DFT results

amorphous SiO2 surface bearing 4.1 OH groups per nm², bis(tert-butylimido)bis(dimethylamido)molybdenum adsorbed on a full inhibitor layer of acetic acid (bound by AcOH + OH* → C2H3O2* + H2O; 3.4 per nm²), 1.45 nm² cell / transition-state theory on r2SCAN+rVV10 (remark: not checked against measurements; one patch of a glass that a learned potential made; the slab has a lower form; with estimated vibrations) / Arrhenius activation energy of molecular desorption (250 °C) 0.77 eV / log10 of the prefactor of molecular desorption in s⁻¹ (250 °C) 19.7 / log10 of the rate constant of molecular desorption in s⁻¹ (150 °C) 10.6 / log10 of the rate constant of molecular desorption in s⁻¹ (250 °C) 12.3
beta-Si3N4 (0001) with 6.0 OH and 6.0 NH groups per nm², bis(cyclopentadienyl)ruthenium adsorbed, 1.50 nm² cell / transition-state theory on optB88-vdW//r2SCAN+rVV10 (remark: not checked against measurements; the slab has a lower form) / Arrhenius activation energy of molecular desorption (250 °C) 0.64 eV / log10 of the rate constant of molecular desorption in s⁻¹ (150 °C) 9.1 / log10 of the rate constant of molecular desorption in s⁻¹ (250 °C) 10.6 / log10 of the rate constant of molecular desorption in s⁻¹ (350 °C) 11.5 / log10 of the rate constant of molecular desorption in s⁻¹ (450 °C) 12.2